First-principles data

DFT-PBEsol run on InIr₂Mg [Fm-3m] finished: volume = 15.6 Å³/atom